| Compound | Space group | System | Functional | Result |
|---|---|---|---|---|
| Cl<sub>3</sub>InK | R-3, no. 148 | In-site Pb (site 2 of 2), 12.5% Pb | HSE06 hybrid DFT | calculated largest energy gap near the Fermi level 2.479 eV; calculated occupied-unoccupied gap 0.000 eV |
| ScAlO3 perovskite | Pnma | C substituting for O (site 1 of 2), 4.17% C | r2SCAN+D3(BJ)-ATM | calculated occupied-unoccupied gap 1.158 eV |
| FeGe<sub>2</sub>La | P2<sub>1</sub>/m, no. 11 | - | r2SCAN meta-GGA | a-axis lattice constant 4.450 angstrom; lattice constant b 4.293 angstrom; c lattice constant 8.332 angstrom; density ρ 7.327 g cm⁻³; mean nearest-neighbour (NN) spacing 2.515 angstrom; average bond length from Ge to its 3 closest atoms 2.485 angstrom |
| Zn2CdTe3 | Cmc21 | - | r2SCAN meta-GGA | V/N 30.6 Å^3/atom |